{"compound": "amorphous SiO2 surface with an OH density of 4.1 nm⁻²", "system": "reaction O-[C4H12NSi]* + HfCpCl3 → O-Hf(C5H5)Cl2* + [C4H12NSi]Cl (HfCpCl3 = trichloro(cyclopentadienyl)hafnium) at a full inhibitor layer of bis(dimethylamino)dimethylsilane (bound by SiMe2(NMe2)2 + H* → SiC4H12N* + C2H7N; 2.1 per nm²), slab cell with a surface area of 1.45 nm²", "method": "optB88-vdW//r2SCAN+rVV10", "remark": "not checked against measurements; one patch of a glass that a learned potential made; the slab has a lower form", "transition-state energy (relative to the separated reactants) [eV]": 1.40, "activation barrier (from the adsorbed state) [eV]": 2.40, "reaction energy (from the separated reactants to the adsorbed products) [eV]": 0.74, "reaction energy (from the separated reactants to the separated products) [eV]": 0.24}
{"compound": "a-InGaZnO4 (cooling rate 270 K/ps)", "system": "O atom (bonded to 1 In, 1 Ga and 1 Zn at 1.80 to 2.11 Å), defect-free, melt-quenched sample 7", "method": "r²SCAN", "remark": "such values missed their lab check; a learned potential made the glass", "quadrupole coupling C_Q of ¹⁷O [MHz]": 3.75, "field-gradient asymmetry η": 0.89}